{"compound": "Ti5Si3", "space_group": "No. 193", "system": "diffusion of interstitial Nb", "method": "r²SCAN", "Nb magnetic moment in the lowest-energy configuration [Bohr magnetons]": 0.01, "relaxation volume in the lowest-energy state [Å³]": 14.4, "minimum Nb-Si distance in the ground state [Å]": 2.60, "minimum Nb-Ti distance in the ground state [Å]": 3.11}